{"formula": "RbNaTeF6", "sg": "P312, No. 149", "xc": "r²SCAN", "energy separation between the two highest valence bands [eV]": 2.76}
{"formula": "RaZn2Si2O7", "sg": "Cmcm, No. 63", "xc": "r²SCAN shifted to the HSE06 gap", "zero-frequency electronic refractive index": 1.67, "electronic contribution to the dielectric constant": 2.80, "optical constant n at 589 nm": 1.69, "birefringence Δn at long wavelengths": 0.032, "optical anisotropy Δn (589 nm)": 0.034, "ν_d": 60}
{"formula": "V3MoFe2", "sg": "P4/mmm, No. 123", "xc": "r²SCAN", "reflectivity at 450 nm [%]": 57, "reflectivity at 550 nm [%]": 57, "reflectivity at 633 nm [%]": 57, "reflectivity at 650 nm [%]": 57}
{"formula": "Sr2CaNbO6", "sg": "P21/c, No. 14", "xc": "r²SCAN", "plasma energy ħω_p [eV]": 0.58, "RMS Fermi velocity [×10⁵ m/s]": 0.77, "ρλ [×10⁻¹⁶ Ω m²]": 118, "ω_p,min [eV]": 0.51, "largest principal plasma frequency [eV]": 0.62, "product of bulk resistivity and mean free path (ρ_0λ) along the optimal axis [×10⁻¹⁶ Ω m²]": 105}